A substitutional S impurity at the O site (SO) (next to 4 Eu) in europium stannate pyrochlore (1 out of 28) was studied in MS0 (remark: doubtful: it includes the strain energy of another functional's geometry), where its energy of substitution equals 5.2 eV.
A substitutional Zn impurity at the Ga site (ZnGa) (3-fold site) in Ba2Sr3InGa5 (P-6m2) (1 out of 20) was studied in DFT (PBEsol), where its energy of substitution equals 0.5 eV.
Within hybrid DFT (HSE06), a substitutional Al impurity at the Pt site (AlPt) (next to 3 Mg and 6 Sn) in MgPtSn (P-62m) (1 out of 9) (remark: doubtful) is found to have an energy of substitution of 2.5 eV.
Zr substituting for Hf in HfTi4C5 (R-3m) (1 in 4) was studied in PET-OMAD-S (machine-learned potential), where its energy of substitution equals 0.3 eV.
Within DFT (r2SCAN), a substitutional Li impurity at the Mg site (LiMg) (site 1 of 3) in ordered Mg0.75Zn0.25O (Cm) (1 out of 12) is found to have an energy of substitution of 3.9 eV.
Within DFT-LDA, a substitutional Zn impurity at the In site (ZnIn) in La6In2CO (Fm-3m) (1 out of 8) (remark: doubtful: it includes the strain energy of another functional's geometry) is found to have an energy of substitution of 1.4 eV.
Within r2SCAN+SOC, a substitutional Pb impurity at the Zr site (PbZr) in Zr3O (P6322) (1 out of 18) (remark: doubtful: it includes the strain energy of another functional's geometry) is found to have an energy of substitution of 0.9 eV.
A substitutional Cr impurity at the Cu site (CrCu) in B2 PdCu (1 out of 16) was studied in DFT (PBEsol), where its energy of substitution equals 0.1 eV.